Calculated properties

- MgAuZn2Se4 [I-42m, tetragonal], +1.2% biaxial strain in the (001) plane: HSE06 frequency of the lowest Γ-point optical mode (negative values denote imaginary frequencies) 36.45 cm^-1
- Cd2ZnSeTe2 [Cmc2_1, orthorhombic]: HSE06 cell length a 13.39 Å, cell length b 7.660 Å, cell parameter along the c axis 7.216 Å, mass density 5.604 g/cm^3, mean nearest-neighbour distance 2.608 Å, avg. distance from Te to its 4 NNs 2.792 Å
- L12 FePd3, at 10 GPa: r2SCAN+SOC net magnetic moment μ 1.10 μB/atom [experiment: FePd3 (Cu3Au type (L1_2), Pm-3m) at ambient pressure: saturation moment per atom = 0.975 μB]
- NaLi2AlF6 [R-3, rhombohedral]: PET-MAD-S 1.6+D3(BJ) (machine-learned potential) frequency of the lowest Γ-point optical mode (negative values denote imaginary frequencies) 138.1 cm^-1